DFT results

the gas-phase ligand exchange Hf(N(CH3)2)3Cp + AlCl3 → Hf(N(CH3)2)2CpCl + Al(N(CH3)2)Cl2 was studied in ωB97X-D3(BJ), where its length of the new hafnium–chlorine bond in the first reaction product equals 2.41 Å, its Mayer bond order (MBO) of the newly formed Hf–Cl bond in the first product equals 1.01, its q_Hirshfeld(Hf) in product 1 equals 0.58 e, its length of the new aluminum–nitrogen bond in the second reaction product equals 1.75 Å, its Mayer's bond order for the new aluminum-nitrogen bond in the second-listed product equals 1.25 and its q(Al) (Hirshfeld, second product) equals 0.55 e.